Computed values

hydroxylated β-Ga2O3(010), with 5.8 terminal OH and 5.8 bridging OH per nm², reaction O-H* + SiCl4 → O-SiCl3* + HCl (first ligand exchange), 1.37 nm² cell by r²SCAN+rVV10 => length of the newly formed Si–O bond in the product 1.56 angstrom
α-cristobalite SiO2(101) with 4.9 single silanols per nm², reaction O-SiHMe(OEt)* + O3 → O-SiH(OEt)(OOOMe)* (oxidant's insertion; following O-H* + SiHMe(OEt)2 → O-SiHMe(OEt)* + EtOH; the grafted Si is bonded to one O of the surface), 1.63 nm² cell by r²SCAN+rVV10 => Si-O bond length of the newly formed bond in the product 1.67 angstrom, C-O bond length of the newly formed bond in the product 1.43 angstrom
hydroxylated monoclinic HfO2(-111), with 2.3 terminal OH, 2.3 bridging OH and 2.3 H2O per nm², reaction O-H* + Si2Cl6 → O-Si(SiCl3)Cl2* + HCl (first ligand exchange; SiCl3 = trichlorosilyl), 1.31 nm² cell by r²SCAN+rVV10 (remark: other bonds change too) => length of the newly formed Si–O bond in the product 1.58 angstrom
β-Si3N4(0001) with 6.0 OH and 6.0 NH per nm², etch step (*N)2Si(OH)2 + H2O(g) → (*N)Si(OH)3 + *NH (H2O breaking the Si-N back bond; once the site has reacted with 1 H2O; the site also has a dative bond to *NH2), 1.50 nm² cell by r²SCAN+rVV10 (remark: includes the relief of any strain from the step before; other bonds change too; the surface is metastable, as it has a lower form) => length of the newly formed Si–O bond in the product 1.63 angstrom, length of the newly formed N–H bond in the product 1.02 angstrom